DFT results

- In4GaAs4Sb (No. 160): LDA volume 27.7 Å³ per atom